Q: What does r2SCAN on rescaled PBEsol geometries give for a free-standing (0001) nanofilm (thickness 1.19 nm) of Co (space group #194) (thickness: 6 atomic layers, top-side adsorbate: ordered H at 9.6 atoms/nm², temperature: 300 K, transport direction: [11-20]) (remark: not checked against measurements)?
A: The width-normalized ballistic conductance is 12.9 G₀/nm, the Sharvin conductance per unit cross section GSh/A is 0.833 ×10¹⁵ S/m², the area-normalized ballistic conductance relative to bulk is 0.785, the conductivity normalised by its bulk value at the same constant τ is 0.679 and the relative contribution of the majority spin channel to the total ballistic conductance is 52 %.

Task: estimate the HSE06 on r2SCAN+rVV10 geometries result for Ba- and Ta-codoped o-ZrO2 (Pca2₁), Ba at 3.12% and Ta at 6.25% of the cation sublattice (zero stress, single Zr29Ta2BaO64 SQS, lowest-energy unconstrained switching path found, 32 f.u. reversed).
Answer: theoretical band gap (at the transition state) 5.42 eV

Task: estimate the r2SCAN on r2SCAN+rVV10 geometries result for the reaction Al-O + H2O → Al-OH + H-O of one molecule with one Al-O bond in non-crystalline LaAlO3 (minimum encountered when sampling such bonds) (remark: barely checked against measurements; a learned potential made the glass; probably about 0.2 eV too low, to judge by coupled cluster on molecules; the search is unsure in glasses with a metal; the molecule may have easier ways to react; the attacked bond doesn't fully break; the energy may include a settling of the glass).
Answer: transition-state energy relative to the gas-phase molecule and pristine glass -0.11 eV

Task: estimate the HSE06 result for the N_C-V_C associate in 4H-SiC (first defect on the hexagonal (h) and second on the cubic (k) C site, net magnetic moment 1 μB when the charge is 0 and 0 μB when it is -1).
Answer: E(0/-1) - E_VBM 2.10 eV and E_CBM - E(0/-1) 1.04 eV

Task: estimate the PBEsol on HSE06 geometries result for the F_O-P_Si associate in hafnon (HfSiO4) (charge +1, spin 1/2, about Cs symmetry, nucleus: Si with 4 O at 1.62 to 1.65 Å, 2.71 Å from the atom with the most spin) (remark: this charge is never the stable one).
Answer: site spin magnetisation (Voronoi-cell integration) 0.024 electrons

Q: What does harmonic transition-state theory on rev-vdW-DF2 give for CF3CHO* → CF3CO* + H* on Ir(111) already carrying 2.9 × 10¹⁴ I adatoms/cm² (surface cell area 1.03 nm²) (remark: this method missed its lab check on clean surfaces' barriers; any barrier to entering the layer is left out; only an estimate, as no saddle converged)?
A: The log10 of the reactive sticking coefficient at 300 °C, neglecting site blocking by the layer is 0.0.

Task: estimate the r²SCAN result for a free-standing (11-20) nanofilm (thickness 1.05 nm) of Pd2Al3 (space group #164) (thickness of 5 atomic planes).
Answer: g(EF), electronic density of states per atom at the Fermi level 0.295 states/(eV atom)

Q: What does r2SCAN+rVV10 give for W(110) precovered with 0.5 ML O in threefold hollow sites (2×1), with 7.1 Cl/nm² then adsorbed (1.13 nm² surface cell) (remark: a rebuilt layer, which a real surface needn't reach; this method missed its lab check on level shifts)?
A: The E_vac − EF is 4.82 eV and the change in surface work function compared with the surface before modification is -0.31 eV.

Q: What does rev-vdW-DF2 give for SiH(CH3)3 adsorbed on Mo(110) with a precoverage of 2.9 (CH3)3CN nm⁻² (surface cell area 1.75 nm²) (remark: this method missed its lab check on clean surfaces; an adsorbed state may be short-lived; it may split as it lands; the clean surface's cell may differ in width)?
A: The adsorption energy difference from the bare surface (positive if weaker) is 0.04 eV.

Task: estimate the HSE06 on r2SCAN geometries result for a Ga atom (bonded to 4 O at 1.85 to 1.94 Å) in a-InGaO (In:Ga = 1:5) (pristine, quenched model 7) (remark: such values missed their lab check; a learned potential made the glass).
Answer: ⁷¹Ga quadrupolar coupling constant C_Q -17.1 MHz

Q: What does r2SCAN ΔSCF give for the Sc_Ga-Si_Ga associate in α-GaN (charge +1, atom: N with 1 Si at 1.75 Å, 2 Ga at 1.99 to 2.00 Å and 1 Sc at 2.12 Å, 1.8 Å from the defect) (remark: such values missed their lab check)?
A: The N 1s BE shift vs. pristine crystal is 0.49 eV, the N 1s initial-state CLS vs. defect-free bulk is 0.30 eV and the final-state contribution to the N 1s core-level shift relative to the perfect crystal is 0.19 eV.

Q: What does r2SCAN on PBEsol geometries give for randomly distributed Co_Al substitutional defects in CoAl (space group #221) (2.8 per 100 lattice sites, i.e. 6% of the Al sublattice, ferromagnetic initialization) (remark: this functional tends to overestimate metals' moments)?
A: The average magnitude of the atomic magnetic moments is 0.28 Bohr magnetons and the largest absolute magnetic moment on any atom is 2.23 Bohr magnetons.

Q: What does one-shot HSE06 on r2SCAN+rVV10 orbitals and geometries give for a Pca2_1 Hf0.5Zr0.5O2 (011) slab in vacuum (8 cation layers) (polar axis along [001], Hf and Zr ordered in alternate layers, 1×2 supercell, OH⁻ and H⁺ adsorbed on the positive and negative faces respectively, 3 of each per 75 Å²) (remark: not checked against measurements; includes the effect of the field from its faces' net charge; the bare film is only metastable; it may have no barrier to the lower form; only metastable)?
A: The reaction energy ΔE per +/− charge pair deposited on the surfaces of the adsorbate-free slab, with H2O as reactant (negative if downhill) is -2.207 eV.

Q: What does rev-vdW-DF2 give for an ordered monolayer of the alcohol C10H5F17O (R-OH → RO* + ½ H2, R = 1H,1H,2H,2H-perfluorodecyl) on bare (110) surface of RuAl (coverage 2.66 molecules nm⁻², 1 per surface cell) (remark: r2SCAN+rVV10's magnetism here may be an artefact)?
A: The total number of gauche linkages in the tails is 0 per cell, the avg. no. of bonds to substrate is 3 per molecule, the average distance from the adsorbate's O to the surface Al atoms it is bonded to is 1.98 Å and the bond length between the molecule's anchoring O atom and the substrate Ru is 2.31 Å.

Task: estimate the r2SCAN+rVV10 result for initially bare rutile TiO2(110), after replacing 0.9 O per nm² by S (1.15 nm² surface cell) (remark: sensitive to the slab's thickness).
Answer: vacuum level offset between the modified and unmodified surfaces (modified minus unmodified), referenced to the bulk-like region of the slab 0.14 eV

Task: estimate the r2SCAN+rVV10 result for the reaction Si-CH3 + H2S → Si-SH + CH4 of one molecule with one Si-CH3 bond in organosilicate glass (SiCOH) with one methyl group to three Si (modelled as Si30C10O55H30) (at one 1.84 Å bond picked as typical, with the attacked Si bonded to 3 O and 1 C, and the leaving C to 3 H and 1 Si at angles of 110°, 111° and 111° to the bond) (remark: not checked against measurements; the glass is a bond-switching model).
Answer: insertion energy of the intact molecule from the gas phase to a site beside the bond in the empty glass -0.36 eV

Q: What does r2SCAN ΔSCF on r2SCAN+rVV10 geometries give for a Sn atom (bonded to 2 Cl, and to O of the surface) of intact adsorbed SnCl2 on α-cristobalite SiO2(101) with 4.9 single silanols per nm² (coverage 0.61 per nm²) (remark: its lab check passed, but had no case like this; its calibration, in a metal, may not carry over)?
A: The BE(Sn 3d5/2) relative to E_vac of the surface prior to adsorption (single-line experimental calibration) is 493.20 eV.

Q: What does r2SCAN-D4//ωB97X-D3(BJ) give for the gas-phase protolysis Sc(MeCp)3 + HCOOH → Sc(HCOO)(MeCp)2 + MeCpH (MeCpH: 1-methylcyclopentadiene) (remark: the same calculation in ωB97M-V missed its lab check on activation energies)?
A: The H(TS) − H(separated reactants) at 298 K on the singlet (S = 0) surface is -68.7 kJ mol⁻¹.

Q: What does LAK on r2SCAN geometries give for an O atom (bonded to 1 In and 3 Zn; 2.98 Å from the defect) at an O vacancy (charge +2; the missing O was bonded to 1 In and 3 Zn; nearest metals Zn at 2.1 Å, Zn at 2.1 Å, In at 2.5 Å, Zn at 2.8 Å and In at 3.3 Å) in a-InZnO (In:Zn = 1:3) (remark: such values missed their lab check; a learned potential made the glass)?
A: The nuclear quadrupole coupling constant C_Q of ¹⁷O is -1.98 MHz.

Q: What does HSE06 on r2SCAN geometries give for an O atom (bonded to 4 In; to 3 In without the defect; 3.72 Å from the defect) at an O vacancy (charge +2; the missing O was bonded to 4 In; nearest metals In at 2.4 Å, In at 2.4 Å, In at 2.7 Å, In at 2.9 Å and Zn at 3.6 Å) in a-InZnO (In:Zn = 2:1) (remark: such values missed their lab check; a learned potential made the glass)?
A: The nuclear quadrupole coupling constant C_Q of ¹⁷O is 2.28 MHz.

Q: What does HSE06 give for Ca on Ga's site next to a vacancy of O in β-Ga2O3 (space group C2/m) (in its lowest form at each charge) (remark: its two charges lie on unlike sites or axes; not checked against measurements)?
A: The E(+2/+1) - E_VBM is 0.36 eV, the ∂(ε(+2/+1) − E_VBM)/∂P is 27 meV/GPa and the pressure coefficient of the (+2/+1) transition level relative to the conduction band, as depth below the CBM is 19 meV/GPa.

Q: What does HSE06 (relaxed in HSE06) + transition-state theory with r2SCAN prefactors give for an H-occupied O vacancy in amorphous In-Ta oxide with In:Ta = 5:1 (mean value over the sites) (remark: a learned potential made the glass; not checked against measurements; in r2SCAN it would probably ionise first at some sites)?
A: The order of magnitude (log10) of the per-second rate of the lowest-barrier H hop among the metals at 100 °C, charge state +1 is -2.7, the order of magnitude (log10) of the per-second rate of the lowest-barrier H hop among the metals at 250 °C, charge state +1 is 1.8 and the order of magnitude (log10) of the per-second rate of the lowest-barrier H hop among the metals at 400 °C, charge state +1 is 4.4.

Task: estimate the r²SCAN result for interstitial C at the C54-TiSi2(001)/N-terminated TiN(111) coincidence interface (one solute atom in 1.38 nm², cells matched 7:19 at the surfaces, in-plane twist 4.2°, TiN strains -3.1% and -3.6%, abc setting ordered shortest to longest) (remark: not checked against measurements; an idealized interface, with no sites tried inside the TiN).
Answer: segregation energy of the most favorable segregation site, with respect to an interstitial site in bulk TiSi2 (negative for binding) -1.89 eV

Q: What does LC-ωPBE-D3(BJ)/SMD//B3LYP-D4 give for the rupture of the Si–N linkage of Si(NHSiH3)2(NH2)–NHSiH3 (a molecular model of silicon nitride) by H3PO4 and H3O⁺ acting together in water (associative route in 1 M pre-associated etchant with 3 extra explicit solvent waters) (remark: this method missed its lab check)?
A: The reactant-complex free energy at 25 °C, referenced to the free reactants is -36.3 kJ mol⁻¹, the G(TS1) − G(separated reactants) for Si–O formation at 25 °C is 1.1 kJ mol⁻¹, the Gibbs free energy of the first intermediate (adduct) relative to the separated reactants at 25 °C is -31.6 kJ mol⁻¹, the ΔG of TS2 vs. separated reactants (H transfer, 25 °C) is -28.8 kJ mol⁻¹, the Gibbs free energy of the second intermediate (adduct) relative to the separated reactants at 25 °C is -55.2 kJ mol⁻¹ and the G(TS3, Si-N breaking) − ΣG(isolated reactants) at 25 °C is -34.1 kJ mol⁻¹.

Task: estimate the ωB97M-V//r2SCAN+rVV10 result for the ligand transfer F* + SiCl4 → Cl* + SiFCl3, which hands Cl to the added Zr atom (originally bonded to 6 F; already with 2 Cl in place of as many F) on β-ZrF4(100) with one added ZrF4 unit (1.54 nm² cell) (remark: r2SCAN+rVV10 missed its lab check on barriers).
Answer: E(TS) − E(adsorbed state) 0.79 eV, apparent activation barrier relative to the separated reactants 0.15 eV and reverse activation energy from the adsorbed products 0.28 eV

Task: estimate the r²SCAN result for an additional Cl atom in a-TiSi (in one cell, at the highest saddle of the easiest endless path, with nearby atoms Ti 2.27, Ti 2.32, Ti 2.34, Ti 2.51, Si 2.60 Å away) (remark: a learned potential made the glass).
Answer: Cl Bader charge -0.99 e, partial atomic volume Ω_Cl (rough estimate) 24.8 Å3 and maximum host-atom displacement d_max (found for silicon) 1.03 Å

Task: estimate the r2SCAN+rVV10//rev-vdW-DF2 result for the dissociation of adsorbed HCOOH to adsorbed HCOO and H on Ru(0001) with 2.5 preadsorbed acetylacetonate ligands per nm² (1.59 nm² cell, acac: acetylacetonate) (remark: the same calculation in rev-vdW-DF2 missed its lab check on clean surfaces' barriers; any barrier to entering the layer is left out).
Answer: apparent activation barrier, referenced to the gas-phase reactant -0.41 eV

Task: estimate the DD-PBE0 on HSE06 geometries result for the Al_La-V_O associate in hexagonal La2O3 (charge +1, spin 1/2, on the O site with 6 La at a mean 2.73 Å, about Cs symmetry, nucleus: Al with 4 O at 1.80 to 1.81 Å, part of the defect, 6.01 Å from the atom with the most spin).
Answer: ²⁷Al quadrupolar coupling constant 8.22 MHz and site spin magnetisation (Voronoi-cell integration) 0.006 electrons

Q: What does optB86b-vdW on r2SCAN geometries give for In migration by the interstitial mechanism in Ta4N3 (space group I4/mmm) (vacancy-ordered rock-salt structure) (remark: not checked against measurements)?
A: The migration barrier within the (001) plane is 3.44 eV, the upper limit on the migration energy for diffusion in all three dimensions is 3.78 eV and the transition-state solution energy of In, highest saddle, vs. elemental bulk In is 11.87 eV.

Q: What does transition-state theory with Eckart tunneling on PW6B95-D3(BJ)//ωB97X-D3(BJ) give for the gas-phase ligand exchange Mo(CH2CHCH2)Cp(CO)2 + Al(C2H5)3 → Mo(C2H5)Cp(CO)2 + Al(CH2CHCH2)(C2H5)2 (remark: not checked against measurements)?
A: The common logarithm of the high-pressure limiting rate coefficient in cm³ molecule⁻¹ s⁻¹ at 100 °C is -30.3, the common logarithm of the high-pressure limiting rate coefficient in cm³ molecule⁻¹ s⁻¹ at 200 °C is -27.2, the common logarithm of the high-pressure limiting rate coefficient in cm³ molecule⁻¹ s⁻¹ at 300 °C is -25.2 and the common logarithm of the high-pressure limiting rate coefficient in cm³ molecule⁻¹ s⁻¹ at 400 °C is -23.8.

Q: What does r2SCAN+rVV10 give for one Ti atom on free-standing monolayer 1H-MoS2 with one S vacancy in the upper face, at 4% biaxial tension (where it lands from above)?
A: The Bader charge on the Ti atom is 1.18 e, the Hirshfeld moment on Ti is 0.00 Bohr magnetons, the M_tot is 0.0 Bohr magnetons, the nearest-neighbour Ti–Mo distance is 2.55 Å and the nearest-neighbour Ti–S distance is 2.69 Å.

Q: What does HSE06 give for the Sb_Sn-V_Sn associate in rutile SnO2 (space group #136) (charge -2, spin 1/2, about C1 symmetry, nucleus: Sn with 6 O at 2.06 to 2.07 Å, 3.56 Å from the atom with the most spin) (remark: not fully relaxed; the isotropic part lacks core polarization)?
A: The smallest-magnitude ¹¹⁹Sn A-tensor principal component is 21.5 MHz, the intermediate-magnitude principal value of the ¹¹⁹Sn hyperfine tensor is 23.5 MHz and the largest-magnitude ¹¹⁹Sn A-tensor principal component is 24.7 MHz.